Crystal, Space group, Case, Theory, Remark, Result, experimental value
Cd2SSe, Cm, -, PBE, -, lattice constant a 15.86 Å; lattice constant b 4.292 Å; lattice constant c 10.21 Å; density 4.992 g/cm³; mean distance to the nearest neighbour 2.600 Å, -
NaBaTiBiO6, F-43m, -, MACE-MPA-0 (machine-learned potential), without LO-TO splitting, highest zone-center phonon frequency 708 cm-1, -
BaBi2Te4, -, two-dimensional crystal, PBE, -, electron affinity 4.60 eV, -
LuFeO3, P63cm, -1.6% uniaxial strain along [0001], PBE, -, lattice constant a 6.083 Å; lattice constant c 11.21 Å; density 7.731 g/cm³; mean distance to the nearest neighbour 1.979 Å; shortest distance from Lu to its first shell of neighbours 2.221 Å; longest distance from Lu to its first shell of neighbours 2.333 Å, "unstrained LuFeO3 (Pnma): density 8.46 g/cm³ (single crystal, X-ray density, X-ray diffraction); unstrained LuFeO3 (hexagonal, P63cm): a = 5.993, c = 11.634 Å"